First-principles data

PBEsol+DMFT gives Ag_Ru in tetragonal Ru2Al3 in I4/mmm, #139 (substitution level 1/10) a long-time d-shell moment in the paramagnet (maximum over sites) of 0.024 μB and a largest equal-time local magnetic moment of any d shell of 1.371 μB.